Simulation summary

Calculations on Al on the Ga site next to Al on the Zn site in monoclinic IGZO (InGaZnO₄) (space group P2/m, no. 10) (Ga and Zn ordered in rows, charge +1, atom: O with 2 Al at 1.80 to 1.83 Å and 1 Zn at 2.03 Å, 1.8 Å from the defect) with HSE06 ΔSCF on r²SCAN geometries (remark: such values missed their lab check) yield an O 1s core-level shift relative to the same site in the perfect crystal of 0.64 eV and an O 1s core-level binding energy shift relative to the average over O sites in the perfect crystal of 0.71 eV.
Calculations on Mg on the Si site next to S on the O site in α-quartz silica (space group P3₂21, no. 154) (charge +2, atom: O with 1 S at 1.60 Å and 1 Si at 1.72 Å, 1.5 Å from the defect) with PBEsol ΔSCF on r²SCAN geometries (remark: such values missed their lab check) yield a change in oxygen 1s binding energy from its perfect-crystal value of 2.68 eV.